Calculated properties

| Crystal | Symmetry | Case | Method | Remark | Result |
|---|---|---|---|---|---|
| (0001) rhombohedral KBiSe2 surface | R-3m, rhombohedral | terminated by half a layer of K over Se, from the bulk band edges | HSE06 hybrid DFT | - | ionization potential 2.44 eV |
| tetragonal Be2SnSiAs4 | I-4, tetragonal | aluminum replacing silicon (Al_Si), optimal growth conditions for forming the defect | r²SCAN with HSE06 band edges | - | formation energy with Fermi level in mid gap -0.18 eV |
| (001) alpha-Zr2O(PO4)2 surface | - | terminated by ZrO3 over OP, from the bulk band edges | HSE06 hybrid DFT | - | electron affinity 1.46 eV |
| cubic Pb2SmAl3O8 | Pn-3m, cubic | bismuth replacing lead (Bi_Pb) | r²SCAN with HSE06 band edges | further charges may be stable; The perfect crystal gains by a distortion that a defect or a carrier set off in another calculation, so it is probably unstable at 0 K, and these numbers are for the undistorted form | zero phonon line (hole capture at charge 0) 3.20 eV; relaxation energy (hole capture at charge 0) 1.51 eV; mean phonon energy (hole capture at charge 0) 35 meV; lower bound on the Huang Rhys factor (hole capture at charge 0) 42.8; classical barrier to nonradiative capture (hole capture at charge 0) 0.47 eV; emission peak if radiative (hole capture at charge 0) 1.68 eV |
| Cu2HgSnSe4 | Pmn21 | (100) surface, ending in half a plane of Cu2Se2 over HgSnSe2, Cu2Se2 and HgSnSe2 | r²SCAN+rVV10 | - | outer atoms move out from slab middle (Se) 0.24 Å; outer atoms move out from slab middle (Cu) -0.87 Å |
| Heusler Co2MnSi | Fm-3m, cubic | Sb in dilute solid solution | r2SCAN meta-GGA | it replaces Si; with a chemical potential of -1.51 eV for the replaced atom | heat of solution from its element 0.35 eV |
| Aurivillius-phase SrBi2Ta2O9 | Cmc21 | N on O's site, site 8b at 0.16 0.32 0.48 | DD-RSH-CAM | further charges may be stable | transition level above valence band (+3/-1) 2.50 eV; transition level below conduction band (+3/-1) 2.05 eV |
| wurtzite AlAs | P6_3mc, hexagonal | titanium replacing aluminum (Ti_Al) | r²SCAN with HSE06 band edges | - | unpaired electrons (charge +1) 0.00; unpaired electrons (charge 0) 1; unpaired electrons (charge -1) 2 |